DFT results

| crystal | space group | case | functional | result |
|---|---|---|---|---|
| (111)-oriented TeS3 surface | Im-3m | 8.0-Å-thick slab | DFT-PBE | density of electronic states g(E) within roughly 0.2 eV on either side of the Fermi level 0.671 states/eV per atom |
| (111)-oriented VPt3 surface | Pm-3m | 6.7-Å-thick slab | BLYP | density of electronic states g(E) within roughly 0.2 eV on either side of the Fermi level 1.263 states/eV per atom; spin polarisation near the Fermi level 46.08 %; maximum local spin moment 1.581 μB |